DFT results

| Crystal | Symmetry | System | Theory | Remark | Result | observed |
|---|---|---|---|---|---|---|
| CuFeSe<sub>2</sub> | P-4m2, #115 | temperature: 300 | DFT-r2SCAN | without scattering by spins | lattice thermal conductivity in its best direction at 300 K by the Boltzmann equation in r2SCAN 8.73 W/(m K); mean lattice thermal conductivity with one isotope of each element at 300 K by the Boltzmann equation in r2SCAN 8.41 W/(m K); lattice thermal conductivity along a at 300 K by the Boltzmann equation in r2SCAN 8.73 W/(m K); lattice thermal conductivity along b at 300 K by the Boltzmann equation in r2SCAN 8.73 W/(m K); lattice thermal conductivity along c at 300 K by the Boltzmann equation in r2SCAN 7.52 W/(m K) | - |
| Cs<sub>2</sub>Ag<sub>2</sub>Cu<sub>2</sub>TaVTe<sub>8</sub> | P2<sub>1</sub>, #4 | temperature: 300 | r2SCAN+rVV10 | - | lattice thermal conductivity in its best direction at 300 K by the Boltzmann equation in r2SCAN 0.56 W/(m K); mean lattice thermal conductivity with one isotope of each element at 300 K by the Boltzmann equation in r2SCAN 0.36 W/(m K); share of the heat-carrying phonons' scattering that is by four-phonon collisions at 300 K by the Boltzmann equation in r2SCAN 14.5 %; free path beyond which half of the heat is carried at 300 K by the Boltzmann equation in r2SCAN 15.1 nm; lattice thermal conductivity along a at 300 K by the Boltzmann equation in r2SCAN 0.25 W/(m K); lattice thermal conductivity along b at 300 K by the Boltzmann equation in r2SCAN 0.56 W/(m K) | - |
| BiSbTe3 | R3m | - | r2SCAN+rVV10 | - | lattice thermal conductivity in its best direction at 300 K by the Boltzmann equation in r2SCAN 1.85 W/(m K) | - |
| Pb2Be4O7 | P63mc | temperature: 300 | DFT-r2SCAN | - | lattice thermal conductivity in its best direction at 300 K by the Boltzmann equation in r2SCAN 2.11 W/(m K); mean lattice thermal conductivity with one isotope of each element at 300 K by the Boltzmann equation in r2SCAN 2.08 W/(m K); share of the heat-carrying phonons' scattering that is by four-phonon collisions at 300 K by the Boltzmann equation in r2SCAN 21.2 %; free path beyond which half of the heat is carried at 300 K by the Boltzmann equation in r2SCAN 2.4 nm; lattice thermal conductivity along a at 300 K by the Boltzmann equation in r2SCAN 2.11 W/(m K); lattice thermal conductivity along b at 300 K by the Boltzmann equation in r2SCAN 2.11 W/(m K) | - |
| zinc-blende GaN | - | temperature: 300 | DFT-r2SCAN | - | lattice thermal conductivity in its best direction at 300 K by the Boltzmann equation in r2SCAN 224.03 W/(m K); mean lattice thermal conductivity with one isotope of each element at 300 K by the Boltzmann equation in r2SCAN 322.93 W/(m K); share of the heat-carrying phonons' scattering that is by four-phonon collisions at 300 K by the Boltzmann equation in r2SCAN 5.8 %; free path beyond which half of the heat is carried at 300 K by the Boltzmann equation in r2SCAN 290.3 nm; lattice thermal conductivity along a at 300 K by the Boltzmann equation in r2SCAN 224.03 W/(m K); lattice thermal conductivity along b at 300 K by the Boltzmann equation in r2SCAN 224.03 W/(m K) | GaN (P63mc): thermal conductivity = 2 W/(cm K) (single crystal, 1e+18 carriers per cm³, in the basal plane, 298 K, n-type, laser flash) |
| zinc-blende CdS | - | temperature: 300 | DFT-r2SCAN | - | lattice thermal conductivity in its best direction at 300 K by the Boltzmann equation in r2SCAN 15.16 W/(m K); mean lattice thermal conductivity with one isotope of each element at 300 K by the Boltzmann equation in r2SCAN 16.00 W/(m K); share of the heat-carrying phonons' scattering that is by four-phonon collisions at 300 K by the Boltzmann equation in r2SCAN 32.4 %; free path beyond which half of the heat is carried at 300 K by the Boltzmann equation in r2SCAN 168.5 nm; lattice thermal conductivity along a at 300 K by the Boltzmann equation in r2SCAN 15.16 W/(m K); lattice thermal conductivity along b at 300 K by the Boltzmann equation in r2SCAN 15.16 W/(m K) | CdS (greenockite, P63mc): thermal conductivity = 14 W/(m K) (in the basal plane) |
| spinel MgRh<sub>2</sub>O<sub>4</sub> | - | temperature: 300 | DFT-r2SCAN | - | lattice thermal conductivity in its best direction at 300 K by the Boltzmann equation in r2SCAN 55.40 W/(m K); mean lattice thermal conductivity with one isotope of each element at 300 K by the Boltzmann equation in r2SCAN 56.21 W/(m K); share of the heat-carrying phonons' scattering that is by four-phonon collisions at 300 K by the Boltzmann equation in r2SCAN 2.6 %; free path beyond which half of the heat is carried at 300 K by the Boltzmann equation in r2SCAN 208.6 nm; lattice thermal conductivity along a at 300 K by the Boltzmann equation in r2SCAN 55.40 W/(m K); lattice thermal conductivity along b at 300 K by the Boltzmann equation in r2SCAN 55.40 W/(m K) | - |
| PdPtS<sub>2</sub> | Pmna, #53 | temperature: 300 | DFT-r2SCAN | - | lattice thermal conductivity in its best direction at 300 K by the Boltzmann equation in r2SCAN 43.05 W/(m K); mean lattice thermal conductivity with one isotope of each element at 300 K by the Boltzmann equation in r2SCAN 43.59 W/(m K); share of the heat-carrying phonons' scattering that is by four-phonon collisions at 300 K by the Boltzmann equation in r2SCAN 13.0 %; free path beyond which half of the heat is carried at 300 K by the Boltzmann equation in r2SCAN 158.4 nm; lattice thermal conductivity along a at 300 K by the Boltzmann equation in r2SCAN 39.59 W/(m K); lattice thermal conductivity along b at 300 K by the Boltzmann equation in r2SCAN 40.07 W/(m K) | - |
| PKU-5 (Al4B6O15) | - | temperature: 300 | DFT-r2SCAN | - | lattice thermal conductivity in its best direction at 300 K by the Boltzmann equation in r2SCAN 23.31 W/(m K); mean lattice thermal conductivity with one isotope of each element at 300 K by the Boltzmann equation in r2SCAN 15.29 W/(m K); share of the heat-carrying phonons' scattering that is by four-phonon collisions at 300 K by the Boltzmann equation in r2SCAN 4.5 %; free path beyond which half of the heat is carried at 300 K by the Boltzmann equation in r2SCAN 81.8 nm; lattice thermal conductivity along a at 300 K by the Boltzmann equation in r2SCAN 11.18 W/(m K); lattice thermal conductivity along b at 300 K by the Boltzmann equation in r2SCAN 11.18 W/(m K) | - |
| GaS | R-3m | - | r2SCAN+rVV10 | - | lattice thermal conductivity in its best direction at 300 K by the Boltzmann equation in r2SCAN 33.02 W/(m K) | - |
| Sr<sub>2</sub>GeI<sub>2</sub> | P2<sub>1</sub>/m, #11 | temperature: 300 | r2SCAN+rVV10 | - | lattice thermal conductivity in its best direction at 300 K by the Boltzmann equation in r2SCAN 1.52 W/(m K); mean lattice thermal conductivity with one isotope of each element at 300 K by the Boltzmann equation in r2SCAN 0.99 W/(m K); share of the heat-carrying phonons' scattering that is by four-phonon collisions at 300 K by the Boltzmann equation in r2SCAN 8.9 %; free path beyond which half of the heat is carried at 300 K by the Boltzmann equation in r2SCAN 12.6 nm; lattice thermal conductivity along a at 300 K by the Boltzmann equation in r2SCAN 0.83 W/(m K); lattice thermal conductivity along b at 300 K by the Boltzmann equation in r2SCAN 1.52 W/(m K) | - |
| BiGeTe<sub>3</sub> | P-31m, #162 | temperature: 300 | r2SCAN+rVV10 | - | lattice thermal conductivity in its best direction at 300 K by the Boltzmann equation in r2SCAN 2.84 W/(m K); mean lattice thermal conductivity with one isotope of each element at 300 K by the Boltzmann equation in r2SCAN 2.22 W/(m K); share of the heat-carrying phonons' scattering that is by four-phonon collisions at 300 K by the Boltzmann equation in r2SCAN 8.5 %; free path beyond which half of the heat is carried at 300 K by the Boltzmann equation in r2SCAN 53.7 nm; lattice thermal conductivity along a at 300 K by the Boltzmann equation in r2SCAN 2.84 W/(m K); lattice thermal conductivity along b at 300 K by the Boltzmann equation in r2SCAN 2.84 W/(m K) | - |
| SnWO4 | Pnna | temperature: 300 | DFT-r2SCAN | - | lattice thermal conductivity in its best direction at 300 K by the Boltzmann equation in r2SCAN 2.08 W/(m K); mean lattice thermal conductivity with one isotope of each element at 300 K by the Boltzmann equation in r2SCAN 1.93 W/(m K); share of the heat-carrying phonons' scattering that is by four-phonon collisions at 300 K by the Boltzmann equation in r2SCAN 18.2 %; free path beyond which half of the heat is carried at 300 K by the Boltzmann equation in r2SCAN 2.0 nm; lattice thermal conductivity along a at 300 K by the Boltzmann equation in r2SCAN 2.08 W/(m K); lattice thermal conductivity along b at 300 K by the Boltzmann equation in r2SCAN 1.86 W/(m K) | - |
| ordered BeGe<sub>0.5</sub>Si<sub>0.5</sub>N<sub>2</sub> | Pmc2<sub>1</sub>, #26 | - | DFT-r2SCAN | - | lattice thermal conductivity in its best direction at 300 K by the Boltzmann equation in r2SCAN 149.75 W/(m K) | - |
| Ga5Al3O12 | Cm | temperature: 300 | DFT-r2SCAN | - | lattice thermal conductivity in its best direction at 300 K by the Boltzmann equation in r2SCAN 27.36 W/(m K); mean lattice thermal conductivity with one isotope of each element at 300 K by the Boltzmann equation in r2SCAN 18.82 W/(m K); share of the heat-carrying phonons' scattering that is by four-phonon collisions at 300 K by the Boltzmann equation in r2SCAN 3.3 %; free path beyond which half of the heat is carried at 300 K by the Boltzmann equation in r2SCAN 75.9 nm; lattice thermal conductivity along a at 300 K by the Boltzmann equation in r2SCAN 13.28 W/(m K); lattice thermal conductivity along b at 300 K by the Boltzmann equation in r2SCAN 27.36 W/(m K) | - |
| CsHgAlSe<sub>3</sub> | C2/c, #15 | temperature: 300 | DFT-r2SCAN | - | lattice thermal conductivity in its best direction at 300 K by the Boltzmann equation in r2SCAN 0.60 W/(m K); mean lattice thermal conductivity with one isotope of each element at 300 K by the Boltzmann equation in r2SCAN 0.41 W/(m K); share of the heat-carrying phonons' scattering that is by four-phonon collisions at 300 K by the Boltzmann equation in r2SCAN 19.0 %; free path beyond which half of the heat is carried at 300 K by the Boltzmann equation in r2SCAN 7.2 nm; lattice thermal conductivity along a at 300 K by the Boltzmann equation in r2SCAN 0.48 W/(m K); lattice thermal conductivity along b at 300 K by the Boltzmann equation in r2SCAN 0.30 W/(m K) | - |
| GaGe<sub>2</sub>SbTe<sub>6</sub> | R3, #146 | temperature: 300 | r2SCAN+rVV10 | - | lattice thermal conductivity in its best direction at 300 K by the Boltzmann equation in r2SCAN 1.51 W/(m K); mean lattice thermal conductivity with one isotope of each element at 300 K by the Boltzmann equation in r2SCAN 1.23 W/(m K); share of the heat-carrying phonons' scattering that is by four-phonon collisions at 300 K by the Boltzmann equation in r2SCAN 5.0 %; free path beyond which half of the heat is carried at 300 K by the Boltzmann equation in r2SCAN 37.5 nm; lattice thermal conductivity along a at 300 K by the Boltzmann equation in r2SCAN 1.51 W/(m K); lattice thermal conductivity along b at 300 K by the Boltzmann equation in r2SCAN 1.51 W/(m K) | - |
| CaCo<sub>2</sub>O<sub>4</sub> | P2<sub>1</sub>/m, #11 | temperature: 300 | r2SCAN+rVV10 | - | lattice thermal conductivity in its best direction at 300 K by the Boltzmann equation in r2SCAN 40.17 W/(m K); mean lattice thermal conductivity with one isotope of each element at 300 K by the Boltzmann equation in r2SCAN 31.07 W/(m K); share of the heat-carrying phonons' scattering that is by four-phonon collisions at 300 K by the Boltzmann equation in r2SCAN 2.8 %; free path beyond which half of the heat is carried at 300 K by the Boltzmann equation in r2SCAN 53.1 nm; lattice thermal conductivity along a at 300 K by the Boltzmann equation in r2SCAN 40.17 W/(m K); lattice thermal conductivity along b at 300 K by the Boltzmann equation in r2SCAN 35.15 W/(m K) | - |
| ordered In<sub>0.25</sub>Ga<sub>0.75</sub>S | Cmce, #64 | - | r2SCAN+rVV10 | - | lattice thermal conductivity in its best direction at 300 K by the Boltzmann equation in r2SCAN 17.03 W/(m K) | - |
| ordered Cs<sub>0.5</sub>Rb<sub>0.5</sub>LaSiO<sub>4</sub> | P2<sub>1</sub>, #4 | temperature: 300 | DFT-r2SCAN | - | lattice thermal conductivity in its best direction at 300 K by the Boltzmann equation in r2SCAN 1.46 W/(m K); mean lattice thermal conductivity with one isotope of each element at 300 K by the Boltzmann equation in r2SCAN 1.31 W/(m K); share of the heat-carrying phonons' scattering that is by four-phonon collisions at 300 K by the Boltzmann equation in r2SCAN 9.0 %; free path beyond which half of the heat is carried at 300 K by the Boltzmann equation in r2SCAN 8.9 nm; lattice thermal conductivity along a at 300 K by the Boltzmann equation in r2SCAN 1.34 W/(m K); lattice thermal conductivity along b at 300 K by the Boltzmann equation in r2SCAN 1.46 W/(m K) | - |
| NiPtS<sub>2</sub> | P4<sub>2</sub>/m, #84 | - | DFT-r2SCAN | - | lattice thermal conductivity in its best direction at 300 K by the Boltzmann equation in r2SCAN 27.18 W/(m K) | - |
| Na<sub>2</sub>Ga<sub>3</sub>N<sub>3</sub>H<sub>2</sub> | R3m, #160 | temperature: 300 | DFT-r2SCAN | - | lattice thermal conductivity in its best direction at 300 K by the Boltzmann equation in r2SCAN 30.62 W/(m K); mean lattice thermal conductivity with one isotope of each element at 300 K by the Boltzmann equation in r2SCAN 22.81 W/(m K); share of the heat-carrying phonons' scattering that is by four-phonon collisions at 300 K by the Boltzmann equation in r2SCAN 10.9 %; free path beyond which half of the heat is carried at 300 K by the Boltzmann equation in r2SCAN 36.9 nm; lattice thermal conductivity along a at 300 K by the Boltzmann equation in r2SCAN 30.62 W/(m K); lattice thermal conductivity along b at 300 K by the Boltzmann equation in r2SCAN 30.62 W/(m K) | - |
| Cs<sub>8</sub>HgTl<sub>4</sub>In<sub>6</sub> | R3c, #161 | temperature: 300 | r2SCAN+rVV10 | - | lattice thermal conductivity in its best direction at 300 K by the Boltzmann equation in r2SCAN 0.22 W/(m K); mean lattice thermal conductivity with one isotope of each element at 300 K by the Boltzmann equation in r2SCAN 0.21 W/(m K); share of the heat-carrying phonons' scattering that is by four-phonon collisions at 300 K by the Boltzmann equation in r2SCAN 9.6 %; free path beyond which half of the heat is carried at 300 K by the Boltzmann equation in r2SCAN 19.4 nm; lattice thermal conductivity along a at 300 K by the Boltzmann equation in r2SCAN 0.20 W/(m K); lattice thermal conductivity along b at 300 K by the Boltzmann equation in r2SCAN 0.20 W/(m K) | - |